Simulation summary

Compound & Space group & Case & Functional & Remark & Result \\
\hline
HfMo$_{4}$ & No. 166 & - & HISS & without LO-TO splitting & highest Γ-point phonon frequency 255 cm-1 \\
BeMg$_{2}$Zn$_{2}$Te$_{5}$ & No. 160 & +1.2% [1$\bar{1}$00] uniaxial strain & hybrid DFT (HSE06) & - & theoretical smallest direct gap 2.594 eV \\